DFT results

DFT (r2SCAN) gives manganese thiochromite [C2/m, No. 12] a mean Bader charge (Mn) of 1.29 e, a mean Bader charge (Cr) of 1.40 e and a mean Bader charge (S) of -1.02 e.
r2SCAN+U gives PbFe2P4O14 [P-1, No. 2] a calculated least direct gap slope with log volume of -0.30 eV, a log moment slope with log volume of 0.01 and a hydrostatic bulk modulus of 72.5 GPa.
hybrid DFT (HSE06) gives C7H13InO2 [P-1] a calculated band gap of 3.9 eV.
DFT (r2SCAN) predicts that PdCdMgO4 [Imma, No. 74] has a mean electron effective mass of 0.65 m_e.